DFT results

Calculations on the band of the bend of NH bonded to three Al (10 modes per cell) on AlN(10-10) with 1 ML OH atop surface Al and 1 ML H atop surface N (one per site) (0.9 nm² cell) with r²SCAN+rVV10 yield an intensity-weighted band centre (harmonic) of 939 cm⁻¹ and a harmonic band position after H → D exchange of 716 cm⁻¹.
With r²SCAN, we obtain for a Ga atom (bonded to 4 O; 3.00 Å from the defect) at an O vacancy holding two H (charge 0; as two H on metals; the missing O was bonded to 2 In and 2 Zn; nearest metals In at 2.0 Å, Zn at 2.2 Å, In at 2.3 Å, Zn at 2.5 Å and Zn at 3.5 Å) in low-density amorphous InGaZnO4 (5.53 g/cm³) (remark: not checked against measurements; a learned potential made the glass; with the core hole its sign may differ) an initial-state contribution to the Ga 1s binding energy shift from the average over Ga atoms in the defect-free film of 0.37 eV and an initial-state Ga 1s core-level shift (CLS) from the same atom's binding energy in the pristine structure of -0.16 eV.
With ωB97M-V/C-PCM//B3LYP-D4, we obtain for the aqueous cleavage of the Si-Ge bond of SiH2(GeH3)-GeH3 (a cluster model of SiGe) by H2F3⁻ (3 further explicit waters, etchant at 1 mol/L, associative path) (remark: this method missed its lab check; ωB97M-V's barriers for Ge and SiGe are far above those from measured etch rates) an overall free-energy barrier ΔG‡ (25 °C, largest climb from the reactants or any earlier minimum) of 93.2 kJ mol⁻¹ and a per-bond log10 TST rate (rate in s⁻¹) for 1 M etchant at T = 25 °C of -3.5.
With rev-vdW-DF2, we obtain for the reaction cyclo[CCCHCHCH]* → CHCHCHCC* on Ni/Si-terminated NiSi(111) (remark: not checked against measurements) a reaction energy for separately adsorbed reactants and products of 0.70 eV.
With rev-vdW-DF2, we obtain for the band of the N-C stretch of CH2 bonded to C and N (mixed with the rock of CH3 bonded to C; the lower in wavenumber of 2 such; one mode per cell) at the reacting site after the step O-H* + Hf(NEtMe)4 → O-Hf(NEtMe)3* + HNEtMe on α-cristobalite SiO2(101) with 4.9 single silanols per nm² (1.6 nm² cell) (remark: such values missed their lab check in r2SCAN+rVV10; the product may have lower forms) a harmonic vibrational frequency of 840 cm⁻¹.
With r²SCAN on HSE06 geometries, we obtain for C_{i} in carbon (C) [Fd-3m, No. 227] (charge +1, spin 1/2, about D2 symmetry, nucleus: C with 4 C at 1.50 to 1.55 Å, 3.53 Å from the atom with the most spin, mean of 4 alike) a net spin within the atom's Voronoi cell of 0.009 electrons.
Calculations on the gas-phase dissociative electron attachment e⁻ + GeCpMe3 → GeMe3 + Cp⁻ with ωB97M-V//ωB97X-D3(BJ) (remark: not checked against measurements) yield a thermodynamic threshold (T = 0 K) of 0.98 eV.
Calculations on an O atom (bonded to 2 In and 1 Ga; to 3 In and 1 Ga without the defect; 2.07 Å from the defect) at an O vacancy (charge +2; the missing O was bonded to 4 In; nearest metals In at 2.1 Å, In at 2.2 Å, In at 2.5 Å, In at 2.7 Å and Ga at 3.7 Å) in amorphous In-Ga oxide (In:Ga = 1:1) with HSE06 on r²SCAN geometries (remark: such values missed their lab check; a learned potential made the glass) yield an oxygen-17 quadrupolar coupling C_Q of 5.13 MHz.
With r²SCAN+rVV10, we obtain for a surface W atom (bonded to 10 W, and to Cl and Si of the adsorbate; 0.1 Å above the adsorbate-free surface's top heavy atom; one of 5 alike) beside reacted Si2Cl6 (split into ClSi (on W), Cl2Si (on W) and 3 × Cl (on W)) on bare (110)-oriented tungsten surface (coverage 0.88 per nm²) (remark: other products may be lower) a lower end of the W–W bond-length range of 2.70 angstrom, a largest bond length d(W–W) of 3.23 angstrom, a tungsten–chlorine bond distance to the adsorbate of 2.58 angstrom and a tungsten–silicon bond distance to the adsorbate of 2.83 angstrom.
With ωB97X-D3(BJ), we obtain for the transition state of the gas-phase reaction Al(CH3CH(CH3)O)(CH3)2 + Si(OH)3(Si(OH)3) → Al(Si(OH)3)(CH3)2 + Si(OH)3(OCH(CH3)2) (singlet path, step 1 of 2; second reactant: a molecular model of an oxygen vacancy, which is an Si-Si bond; surface modeled: silica) (remark: another of the model's groups binds in the highest saddle, which may lie too low) a modulus of the imaginary frequency ω‡ of 154 cm⁻¹, a length of the extra aluminum-oxygen bond connecting the two reaction partners of 1.84 angstrom, an order of the additional aluminum-oxygen bond between the two reacting species from Mayer analysis of 0.74 and a Hirshfeld charge of the first reactant fragment of 0.13 e.
With dielectric-dependent range-separated hybrid r²SCAN, we obtain for N at the Te position paired with a vacancy of Te across the layer in a free-standing 2H-MoTe2 monolayer an equilibrium charge state at midgap of 0.00 e, a largest stable q (signed) of 1 e and a minimum stable charge state of -1 e.
Calculations on a free-standing 2.87 nm thick (100) film of nickel disilicide (NiSi2) [Fm-3m, No. 225] (21 atomic layers, both faces Si-terminated, 300 K, current along [001]) with RPBE on rescaled r²SCAN geometries (remark: not checked against measurements) yield a width-normalised Sharvin conductance GSh/W of 21.7 G₀/nm, a G_ballistic/A of 0.576 ×10¹⁵ S/m², a Sharvin conductance per unit area relative to the bulk value of 1.01 and a relative conductivity σ/σ_bulk (constant-τ approximation, same τ for both) of 0.953.
With r²SCAN, we obtain for near-interface oxygen vacancy in a-HfO2/a-InGaZnO4 (1.9 Å into the amorphous HfO2 from interface 1, total charge +2, reaction: H in the O vacancy + H on a nearby anion → the vacancy + H2) (remark: one path at one site in one model; not checked against measurements) a reverse barrier of 0.44 eV.
With PBEsol ΔSCF on r²SCAN+rVV10 geometries, we obtain for a C atom (in C2H6In; bonded to 3 H and In; one of 2 alike) of reacted InMe3 (split into C2H6In (on N) and CH3 (on Si)) on amorphous Si3N4 with areal densities of 4.3 × 10¹⁴ NH2/cm² and 4.3 × 10¹⁴ NH/cm² (coverage 0.86 per nm²) (remark: its lab check passed, but had no case like this; one small patch, and a learned potential made the glass; the surface is metastable, as it has a lower form; other products may be lower) a C 1s binding energy (referenced to the vacuum level of the adsorbate-free surface, calibrated to one measured line) of 288.08 eV.
With r²SCAN with HSE06 band edges, we obtain for Fe_{Si} in diamond cubic silicon [Fd-3m, No. 227] (remark: a further charge may be stable; this method missed its lab check) an upper limit of the stable charge-state range of 0.00 e and a lowest thermodynamically stable charge state of -1 e.
With r²SCAN, we obtain for a Zn atom (bonded to 4 O; 3.00 Å from the defect) at an O vacancy holding two H (charge 0; as two H on metals; the missing O was bonded to 1 In and 3 Zn; nearest metals Zn at 1.8 Å, In at 2.1 Å, Zn at 2.1 Å, Zn at 2.6 Å and Zn at 3.5 Å) in amorphous 1:1:2 indium-gallium-zinc oxide (remark: not checked against measurements; a learned potential made the glass; with the core hole its sign may differ) an initial-state contribution to the Zn 1s binding energy shift from the average over Zn atoms in the defect-free film of -0.02 eV and an initial-state Zn 1s core-level shift (CLS) from the same atom's binding energy in the pristine structure of 0.04 eV.
Calculations on Zn_{i} in cubic gallium arsenide (charge +2, no free-carrier scattering, 1e20 defects/cm³, 300 K, relaxation-time approximation) with r²SCAN + T-matrix and Boltzmann transport (remark: this method missed its lab check on dopants that give free carriers; the defect's scattering is probably a little low) yield a cut-off frequency below which phonon modes account for 50% of the lattice heat conduction of 1.4 THz and a phonon mean free path at 50% cumulative thermal conductivity of 220 nm.
Calculations on an isolated Ti⁰–Zr⁰ atom pair (lowest electronic state found, classical scattering by the repulsive part of the potential, Ti striking Zr at rest, by laboratory energy) with scalar-relativistic r²SCAN (remark: not checked against measurements) yield a cross-section for nuclear stopping at an energy of 152 eV of 266 eV Å², a cross-section for nuclear stopping at an energy of 457 eV of 502 eV Å², a cross-section for nuclear stopping at an energy of 1525 eV of 901 eV Å² and a cross-section for nuclear stopping at an energy of 4574 eV of 1340 eV Å².
With r²SCAN+rVV10, we obtain for a short-circuited metal-ferroelectric-metal capacitor of P4mm BaTiO3(001) with RuO2-terminated SrRuO3(001) as the metal (17 cation planes thick, ending in BaO, cubic perovskite SrRuO3 strained to fit the film, abrupt single-domain model, with Pb in place of all the outermost cations at its top interface, polarized away from the top interface, planes counted from the interface that the polarization points away from) (remark: not checked against measurements) a DOS at the Fermi level in cation layer 1 of 0.050 per eV per cation, a DOS at the Fermi level in cation layer 2 of 0.042 per eV per cation, a DOS at the Fermi level in cation layer 3 of 0.0014 per eV per cation, a DOS at the Fermi level in cation layer 4 of 0.0016 per eV per cation, a DOS at the Fermi level in cation layer 5 of 3.9e-05 per eV per cation and a DOS at the Fermi level in cation layer 6 of 9e-05 per eV per cation.
With PBE0-D3(BJ), we obtain for the gas-phase reaction V(OEt)4 → V(OH)(OEt)3 + C2H4 (remark: not checked against measurements) a HTS − H_reactants at 298 K, single step of 252.5 kJ mol⁻¹ and a one-step entropy change on activation at 298 K and 1 bar of 4 J/(mol K).
Calculations on an O atom (neighbours Ga at 1.86 Å (which has 3 O), Zn at 1.93 Å (4 O), In at 2.06 Å (5 O); 3.09 Å from the defect) at an O vacancy (charge +1; the missing O was bonded to 2 Ga and 1 Zn; nearest metals Zn at 1.8 Å, Ga at 1.9 Å, Ga at 2.3 Å, Ga at 2.9 Å and Ga at 3.6 Å) in amorphous 1:2:1 indium-gallium-zinc oxide with LAK on r²SCAN geometries (remark: not checked against measurements; a learned potential made the glass; this form is never the stable one in HSE06) yield an A_iso(¹⁷O) of -54.9 MHz, a principal ¹⁷O hyperfine coupling constant of smallest magnitude of -44.8 MHz, a ¹⁷O hyperfine coupling Ayy (intermediate-magnitude principal value) of -45.2 MHz and a ¹⁷O HFC tensor principal value of greatest magnitude of -74.7 MHz.
Calculations on C atom detachment from a C6* chain to give CCCCC* + C* on Mo(110) (chain-C6: a chain of bare carbon atoms) with harmonic transition-state theory on RPBE//rev-vdW-DF2 yield a 200 °C forward rate constant, log10(k/s⁻¹) of -1.9, a 300 °C forward rate constant, log10(k/s⁻¹) of 0.8, a 400 °C forward rate constant, log10(k/s⁻¹) of 2.7 and a log10 of the backward rate constant in site⁻¹ s⁻¹ at 300 °C and unit coverages of 0.7.
Calculations on a 3-atom Cu cluster on bare θ-TaN(0001), ending in Ta (lowest flat-lying form) with PBEsol yield a shortest Cu-Cu internuclear distance in the cluster of 2.62 angstrom, a min. distance to a surface tantalum atom of 2.49 angstrom, an overall charge state of the cluster from Bader charge analysis of -1.13 e, a sum of the Hirshfeld spin moments of the cluster atoms of 0.0 Bohr magnetons and a metal–support adhesion energy of the whole cluster, with the free cluster held in its adsorbed shape (positive if bound) of 9.24 eV.
Calculations on an O atom (bonded to 3 Ga; 3.08 Å from the defect) at an O vacancy holding one H (charge +1; as H on metal; the missing O was bonded to 3 Ga; nearest metals Ga at 1.8 Å, Ga at 2.0 Å, Ga at 2.0 Å, Zn at 3.2 Å and Ga at 3.4 Å) in amorphous Ga-Zn oxide (Ga:Zn = 5:1) with r²SCAN (remark: such values missed their lab check; a learned potential made the glass; includes a lasting rearrangement of the glass) yield an oxygen-17 quadrupolar coupling C_Q of 5.40 MHz and a quadrupole asymmetry parameter η of 0.69.
Calculations on the surface reaction CH3NC(CH3)(O)NCH3_ads → CH3NC(CH3)(O)NCH2_ads + H_ads on single-crystal Co(0001) with r²SCAN+rVV10//rev-vdW-DF2 (remark: not checked against measurements) yield a reaction energy for separately adsorbed reactants and products of -0.30 eV.
Calculations on an O atom (bonded to 4 In; 3.90 Å from the defect) at interstitial H (charge +1; as a hydroxyl; nearest metals Zn at 2.3 Å, In at 2.6 Å, In at 2.7 Å, In at 2.8 Å and In at 2.8 Å) in amorphous oxide of In and Zn in the atomic ratio 2:1 with r²SCAN (remark: such values missed their lab check; a learned potential made the glass) yield an oxygen-17 quadrupolar coupling C_Q of -3.06 MHz and a quadrupole asymmetry parameter η of 0.80.
Calculations on Rh_{W} in 2H-tungsten diselenide with r²SCAN+rVV10 with HSE06 band edges (remark: less sure for a partly filled d or f shell; a charge may not be stable) yield a transition level ε(−/2−) measured from the VBM of 1.39 eV and a transition level ε(−/2−) measured down from the CBM of 0.11 eV.
Calculations on the CH(a) → C(a) + H(a) step on a TaSi2(10-12) slab with Si termination with harmonic transition-state theory on r²SCAN+rVV10//rev-vdW-DF2 (remark: the same calculation in rev-vdW-DF2 missed its lab check on barriers; the surface itself rearranges) yield a 200 °C forward rate constant, log10(k/s⁻¹) of -2.3, a 300 °C forward rate constant, log10(k/s⁻¹) of 0.4, a 400 °C forward rate constant, log10(k/s⁻¹) of 2.4 and a log10 of the backward rate constant in site⁻¹ s⁻¹ at 300 °C and unit coverages of 7.0.
Calculations on Cl on O's site in a stack of amorphous Al2O3 between TaN(001) electrodes with 4.8 more O per nm² (2.0 Å from the electrode's outer plane at interface 1, at a site bonded to 2 Al + 1 Ta, 8.0×10¹³ per cm²) with r²SCAN (remark: one site in one model; only its sign was checked against measurements) yield an electron barrier shift (positive for an increase in effective work function) of -0.15 eV.
With PBE0-D3(BJ)//ωB97X-D3(BJ), we obtain for the gas-phase dissociative ionization e⁻ + ZrCp2Me → ZrCpMe⁺ + Cp + 2 e⁻ (remark: not checked against measurements) a thermodynamic threshold (T = 0 K) of 10.33 eV.
With r²SCAN with half a core hole, we obtain for an O atom (of a hydroxyl; neighbours Ga at 1.93 Å (which has 4 O), In at 2.23 Å (6 O); H at 0.980 Å; 0.98 Å from the defect) at interstitial H (charge +1; as a hydroxyl; nearest metals Ga at 2.5 Å, In at 2.7 Å, Ga at 2.9 Å, Ga at 3.2 Å and In at 3.2 Å) in amorphous oxide of In and Ga in the atomic ratio 3:1 (1 eV broadening, energy scale calibrated to ZnO's measured peak) (remark: such values missed their lab check; a learned potential made the glass) a leading-edge position of the O K-edge XAS at σ_abs = 0.25 Mb of 533.88 eV, a center of gravity of the O K-edge absorption from 528 to 548 eV of 539.89 eV, an energy position of peak 1 of 2 in the O K-edge X-ray absorption near-edge structure of 537.4 eV and an energy of the 2nd of 2 maxima in the oxygen K-edge X-ray absorption spectrum of 540.1 eV.
Calculations on SiClCH3(ads) → CH3(ads) + SiCl(ads) on C49-TiSi2(021) (Si termination, a < c < b) with r²SCAN+rVV10//rev-vdW-DF2 (remark: not checked against measurements) yield a reaction energy for separately adsorbed reactants and products of -0.48 eV.